According to a collision-limit estimate on ωB97M(2)//PBE0-D3(BJ), the gas-phase reaction Pb(NH2)4 → Pb(NH2)3 + NH2 (remark: not checked against measurements) has an upper bound on log10(k∞/s⁻¹) at 200 °C of -5.1, an upper bound on log10(k∞/s⁻¹) at 300 °C of -1.0 and an upper bound on log10(k∞/s⁻¹) at 400 °C of 1.8. According to a collision-limit estimate on CCSD(T)//PBE0-D3(BJ), the gas-phase reaction SiH(OMe)3 → SiH(OMe)2 + OMe (remark: not checked against measurements) has an upper bound on log10(k∞/s⁻¹) at 200 °C of -37.5, an upper bound on log10(k∞/s⁻¹) at 300 °C of -27.6 and an upper bound on log10(k∞/s⁻¹) at 400 °C of -20.6. According to a collision-limit estimate on ωB97M(2)//PBE0-D3(BJ), the gas-phase reaction Zr(SiH3)(OMe)3 → Zr(OMe)3 + SiH3 (remark: not checked against measurements) has an upper bound on log10(k∞/s⁻¹) at 200 °C of -9.9, an upper bound on log10(k∞/s⁻¹) at 300 °C of -5.0 and an upper bound on log10(k∞/s⁻¹) at 400 °C of -1.5. According to a collision-limit estimate on r2SCAN-D4//PBE0-D3(BJ), the gas-phase reaction ZnCl(NEtMe) → Zn(NEtMe) + Cl (remark: not checked against measurements) has an upper bound on log10(k∞/s⁻¹) at 200 °C of -31.9, an upper bound on log10(k∞/s⁻¹) at 300 °C of -23.3 and an upper bound on log10(k∞/s⁻¹) at 400 °C of -17.3. At the a collision-limit estimate on ωB97M-V//PBE0-D3(BJ) level, the gas-phase reaction ScCl3(NH2Me) → ScCl3 + MeNH2 (remark: not checked against measurements) shows an upper bound on log10(k∞/s⁻¹) at 200 °C of -0.5, an upper bound on log10(k∞/s⁻¹) at 300 °C of 2.7 and an upper bound on log10(k∞/s⁻¹) at 400 °C of 4.9. According to a collision-limit estimate on r2SCAN-D4//PBE0-D3(BJ), the gas-phase reaction GeH3Cl → GeH2Cl + H (remark: not checked against measurements) has an upper bound on log10(k∞/s⁻¹) at 200 °C of -19.7, an upper bound on log10(k∞/s⁻¹) at 300 °C of -13.2 and an upper bound on log10(k∞/s⁻¹) at 400 °C of -8.7. At the a collision-limit estimate on PBE0-D3(BJ) level, the gas-phase reaction Sc(hfac)3 → Sc(hfac)2 + hfac (hfac: hexafluoroacetylacetonato) (remark: not checked against measurements; the functionals disagree widely) shows an upper bound on log10(k∞/s⁻¹) at 200 °C of -25.5, an upper bound on log10(k∞/s⁻¹) at 300 °C of -17.3 and an upper bound on log10(k∞/s⁻¹) at 400 °C of -11.5. According to a collision-limit estimate on ωB97M-V//PBE0-D3(BJ), the gas-phase reaction InMe2(tBu) → InMe2 + tBu (remark: not checked against measurements) has an upper bound on log10(k∞/s⁻¹) at 200 °C of -4.8, an upper bound on log10(k∞/s⁻¹) at 300 °C of -0.7 and an upper bound on log10(k∞/s⁻¹) at 400 °C of 2.3. At the a collision-limit estimate on PBE0-D3(BJ) level, the gas-phase reaction AlMe3(NH2Me) → AlMe3 + MeNH2 (remark: not checked against measurements) shows an upper bound on log10(k∞/s⁻¹) at 200 °C of 6.1, an upper bound on log10(k∞/s⁻¹) at 300 °C of 8.2 and an upper bound on log10(k∞/s⁻¹) at 400 °C of 9.6. According to a collision-limit estimate on CCSD(T)//PBE0-D3(BJ), the gas-phase reaction ZrF2Cl2 → ZrF2Cl + Cl (remark: not checked against measurements) has an upper bound on log10(k∞/s⁻¹) at 200 °C of -36.1, an upper bound on log10(k∞/s⁻¹) at 300 °C of -26.9 and an upper bound on log10(k∞/s⁻¹) at 400 °C of -20.4. According to a collision-limit estimate on ωB97M(2)//PBE0-D3(BJ), the gas-phase reaction BiH2(OMe) → BiH2 + OMe (remark: not checked against measurements) has an upper bound on log10(k∞/s⁻¹) at 200 °C of -7.7, an upper bound on log10(k∞/s⁻¹) at 300 °C of -3.2 and an upper bound on log10(k∞/s⁻¹) at 400 °C of -0.1. According to a collision-limit estimate on r2SCAN-D4//PBE0-D3(BJ), the gas-phase reaction Zr(NMe2)3(dmp) → Zr(NMe2)3 + dmp (dmp: 3-dimethylaminopropyl) (remark: not checked against measurements) has an upper bound on log10(k∞/s⁻¹) at 200 °C of -12.4, an upper bound on log10(k∞/s⁻¹) at 300 °C of -6.4 and an upper bound on log10(k∞/s⁻¹) at 400 °C of -2.3. According to a collision-limit estimate on r2SCAN-D4//PBE0-D3(BJ), the gas-phase reaction Li(MeCp) → Li + MeCp (remark: not checked against measurements) has an upper bound on log10(k∞/s⁻¹) at 200 °C of -18.3, an upper bound on log10(k∞/s⁻¹) at 300 °C of -12.1 and an upper bound on log10(k∞/s⁻¹) at 400 °C of -7.7. According to a collision-limit estimate on CCSD(T)//PBE0-D3(BJ), the gas-phase reaction AlMe2Cl → AlMe2 + Cl (remark: not checked against measurements) has an upper bound on log10(k∞/s⁻¹) at 200 °C of -39.6, an upper bound on log10(k∞/s⁻¹) at 300 °C of -29.8 and an upper bound on log10(k∞/s⁻¹) at 400 °C of -23.0. At the a collision-limit estimate on CCSD(T)//PBE0-D3(BJ) level, the gas-phase reaction Ge(acnac)2 → Ge(acnac) + acnac (acnac: 4-methylamino-3-penten-2-onato) (remark: not checked against measurements) shows an upper bound on log10(k∞/s⁻¹) at 200 °C of -12.3, an upper bound on log10(k∞/s⁻¹) at 300 °C of -6.4 and an upper bound on log10(k∞/s⁻¹) at 400 °C of -2.3. According to a collision-limit estimate on r2SCAN-D4//PBE0-D3(BJ), the gas-phase reaction Hf(NMe2)3(acac) → Hf(NMe2)3 + acac (acac: acetylacetonato) (remark: not checked against measurements) has an upper bound on log10(k∞/s⁻¹) at 200 °C of -35.2, an upper bound on log10(k∞/s⁻¹) at 300 °C of -25.4 and an upper bound on log10(k∞/s⁻¹) at 400 °C of -18.5. At the a collision-limit estimate on CCSD(T)//PBE0-D3(BJ) level, the gas-phase reaction SnCl3(NMe2) → SnCl2(NMe2) + Cl (remark: not checked against measurements) shows an upper bound on log10(k∞/s⁻¹) at 200 °C of -17.9, an upper bound on log10(k∞/s⁻¹) at 300 °C of -11.7 and an upper bound on log10(k∞/s⁻¹) at 400 °C of -7.3. At the a collision-limit estimate on PBE0-D3(BJ) level, the gas-phase reaction AlEt3(OMe2) → AlEt3 + Me2O (remark: not checked against measurements) shows an upper bound on log10(k∞/s⁻¹) at 200 °C of 9.3, an upper bound on log10(k∞/s⁻¹) at 300 °C of 10.8 and an upper bound on log10(k∞/s⁻¹) at 400 °C of 11.9. At the a collision-limit estimate on PBE0-D3(BJ) level, the gas-phase reaction [Zn(OtBu)2]2 → 2 Zn(OtBu)2 (remark: not checked against measurements) shows an upper bound on log10(k∞/s⁻¹) at 200 °C of 1.8, an upper bound on log10(k∞/s⁻¹) at 300 °C of 5.1 and an upper bound on log10(k∞/s⁻¹) at 400 °C of 7.4. According to a collision-limit estimate on r2SCAN-D4//PBE0-D3(BJ), the gas-phase reaction AlH3(py) → AlH3 + pyridine (py: pyridine) (remark: not checked against measurements) has an upper bound on log10(k∞/s⁻¹) at 200 °C of 2.0, an upper bound on log10(k∞/s⁻¹) at 300 °C of 4.5 and an upper bound on log10(k∞/s⁻¹) at 400 °C of 6.2. At the a collision-limit estimate on r2SCAN-D4//PBE0-D3(BJ) level, the gas-phase reaction Ti(tBu)(OMe)3 → Ti(OMe)3 + tBu (remark: not checked against measurements) shows an upper bound on log10(k∞/s⁻¹) at 200 °C of -0.1, an upper bound on log10(k∞/s⁻¹) at 300 °C of 3.8 and an upper bound on log10(k∞/s⁻¹) at 400 °C of 6.5. At the a collision-limit estimate on ωB97M-V//PBE0-D3(BJ) level, the gas-phase reaction Pd(allyl)(hfac) → Pd(hfac) + allyl (hfac: hexafluoroacetylacetonato) (remark: not checked against measurements; unsure, as CCSD(T) disagrees) shows an upper bound on log10(k∞/s⁻¹) at 200 °C of -10.4, an upper bound on log10(k∞/s⁻¹) at 300 °C of -5.1 and an upper bound on log10(k∞/s⁻¹) at 400 °C of -1.3. According to a collision-limit estimate on PBE0-D3(BJ), the gas-phase reaction GeCl3(OSiH3) → GeCl3 + OSiH3 (remark: not checked against measurements) has an upper bound on log10(k∞/s⁻¹) at 200 °C of -25.9, an upper bound on log10(k∞/s⁻¹) at 300 °C of -18.1 and an upper bound on log10(k∞/s⁻¹) at 400 °C of -12.7. According to a collision-limit estimate on ωB97M-V//PBE0-D3(BJ), the gas-phase reaction Sb(nPr)Cl2 → SbCl2 + nPr (remark: not checked against measurements) has an upper bound on log10(k∞/s⁻¹) at 200 °C of -6.3, an upper bound on log10(k∞/s⁻¹) at 300 °C of -1.8 and an upper bound on log10(k∞/s⁻¹) at 400 °C of 1.4. According to a collision-limit estimate on ωB97M(2)//PBE0-D3(BJ), the gas-phase reaction AlMe2(iBu) → AlMe2 + iBu (remark: not checked against measurements) has an upper bound on log10(k∞/s⁻¹) at 200 °C of -17.6, an upper bound on log10(k∞/s⁻¹) at 300 °C of -11.2 and an upper bound on log10(k∞/s⁻¹) at 400 °C of -6.6. According to a collision-limit estimate on r2SCAN-D4//PBE0-D3(BJ), the gas-phase reaction AuMe3(PMe3) → AuMe3 + PMe3 (remark: not checked against measurements) has an upper bound on log10(k∞/s⁻¹) at 200 °C of -0.6, an upper bound on log10(k∞/s⁻¹) at 300 °C of 2.7 and an upper bound on log10(k∞/s⁻¹) at 400 °C of 5.1. At the a collision-limit estimate on ωB97M-V//PBE0-D3(BJ) level, the gas-phase reaction BMe2(nPr) → BMe2 + nPr (remark: not checked against measurements) shows an upper bound on log10(k∞/s⁻¹) at 200 °C of -27.0, an upper bound on log10(k∞/s⁻¹) at 300 °C of -18.8 and an upper bound on log10(k∞/s⁻¹) at 400 °C of -13.0. At the a collision-limit estimate on CCSD(T)//PBE0-D3(BJ) level, the gas-phase reaction HfCl3(NC4H8) → HfCl3 + NC4H8 (NC4H8: pyrrolidino) (remark: not checked against measurements) shows an upper bound on log10(k∞/s⁻¹) at 200 °C of -26.0, an upper bound on log10(k∞/s⁻¹) at 300 °C of -18.2 and an upper bound on log10(k∞/s⁻¹) at 400 °C of -12.6. According to a collision-limit estimate on r2SCAN-D4//PBE0-D3(BJ), the gas-phase reaction SrI2 → SrI + I (remark: not checked against measurements) has an upper bound on log10(k∞/s⁻¹) at 200 °C of -22.8, an upper bound on log10(k∞/s⁻¹) at 300 °C of -16.0 and an upper bound on log10(k∞/s⁻¹) at 400 °C of -11.3. According to a collision-limit estimate on PBE0-D3(BJ), the gas-phase reaction TiHCl3 → TiHCl2 + Cl (remark: not checked against measurements) has an upper bound on log10(k∞/s⁻¹) at 200 °C of -27.0, an upper bound on log10(k∞/s⁻¹) at 300 °C of -19.3 and an upper bound on log10(k∞/s⁻¹) at 400 °C of -13.8. At the a collision-limit estimate on ωB97M(2)//PBE0-D3(BJ) level, the gas-phase reaction BBr3(py) → BBr3 + pyridine (py: pyridine) (remark: not checked against measurements) shows an upper bound on log10(k∞/s⁻¹) at 200 °C of 4.8, an upper bound on log10(k∞/s⁻¹) at 300 °C of 7.2 and an upper bound on log10(k∞/s⁻¹) at 400 °C of 8.9. According to a collision-limit estimate on CCSD(T)//PBE0-D3(BJ), the gas-phase reaction Si(NH2)(NMe2)3 → Si(NMe2)3 + NH2 (remark: not checked against measurements) has an upper bound on log10(k∞/s⁻¹) at 200 °C of -31.8, an upper bound on log10(k∞/s⁻¹) at 300 °C of -23.0 and an upper bound on log10(k∞/s⁻¹) at 400 °C of -16.8.